r2SCAN+U gives VPO$_4$ (Pnma, #62) a nearest-neighbour bond length d(P–O) of 1.52 Å and a nearest-neighbour bond length d(V–O) of 1.92 Å.
r2SCAN+rVV10 predicts that CsTlCdSe2 (C2/m) has a nearest-neighbour bond length d(Cd–Se) of 2.66 Å, a nearest-neighbour bond length d(Tl–Se) of 2.96 Å and a nearest-neighbour bond length d(Cs–Se) of 3.58 Å.
r2SCAN meta-GGA predicts that Sc$_3$YO (P2$_1$/c, #14) has a nearest-neighbour bond length d(Sc–O) of 2.19 Å and a d$_{NN}$(Y–Y) of 3.31 Å.
r2SCAN meta-GGA predicts that Ni$_9$LaGe$_2$ (I4$_1$/amd, #141) has a nearest-neighbour bond length d(Ni–Ge) of 2.36 Å and a nearest-neighbour bond length d(La–Ni) of 3.08 Å.
r2SCAN meta-GGA gives Ru$_3$W (Imm2, #44) a nearest-neighbour bond length d(W–Ru) of 2.66 Å and a d$_{NN}$(Ru–Ru) of 2.68 Å.
r2SCAN meta-GGA predicts that AgGa$_3$B$_4$O$_{12}$ (R32, #155) has a nearest-neighbour bond length d(B–O) of 1.36 Å, a nearest-neighbour bond length d(Ga–O) of 1.93 Å and a nearest-neighbour bond length d(Ag–O) of 2.36 Å.
r2SCAN meta-GGA predicts that CoMn$_2$ (C2/m, #12) has a d$_{NN}$(Co–Co) of 2.50 Å and a nearest-neighbour bond length d(Mn–Co) of 2.50 Å.
r2SCAN meta-GGA gives Dy6CrSi2S14 (P1) a nearest-neighbour bond length d(Si–S) of 2.10 Å, a nearest-neighbour bond length d(Cr–S) of 2.46 Å and a nearest-neighbour bond length d(Dy–S) of 2.70 Å.
r2SCAN+rVV10 gives ordered K$_{0.5}$Na$_{0.5}$SnI$_3$ (R3, #146) a nearest-neighbour bond length d(Sn–I) of 3.08 Å, a nearest-neighbour bond length d(Na–I) of 3.20 Å and a nearest-neighbour bond length d(K–I) of 3.40 Å.
r2SCAN meta-GGA predicts that Pt$_4$TiCa$_2$Ge$_3$ (P-4m2, #115) has a nearest-neighbour bond length d(Pt–Ge) of 2.45 Å, a nearest-neighbour bond length d(Ti–Pt) of 2.57 Å and a nearest-neighbour bond length d(Ca–Ge) of 3.11 Å.
r2SCAN meta-GGA predicts that Pt$_9$Cr$_2$Sb (P4/mmm, #123) has a nearest-neighbour bond length d(Cr–Pt) of 2.72 Å, a d$_{NN}$(Pt–Pt) of 2.75 Å and a nearest-neighbour bond length d(Pt–Sb) of 2.79 Å.
r2SCAN meta-GGA predicts that Zn$_2$Cu$_2$Ti$_2$Zr (C2/m, #12) has a d$_{NN}$(Cu–Cu) of 2.40 Å, a nearest-neighbour bond length d(Cu–Zn) of 2.54 Å, a nearest-neighbour bond length d(Ti–Cu) of 2.55 Å and a nearest-neighbour bond length d(Zr–Cu) of 2.68 Å.